Formula  Symmetry  System  Theory  Result
Si2C3  C2/m  uniaxial [100] strain of +2%, laterally clamped  DFT-PBEsol  average electron effective mass 0.57 mₑ
stannite BeCu2SnSe4  I-42m  -  DFT-PBEsol  computed band-gap energy 0.0 eV
Ir7Hg  Fm-3m  -  vdW-DF-cx  density of states N(E) averaged over approximately EF ± 0.2 eV 1.023 states/eV per atom
Sb4TeSe3Cl4  P3m1  -  MACE-MPA-0+D3(BJ) (machine-learned potential)  volume per atom 30 Å³ per atom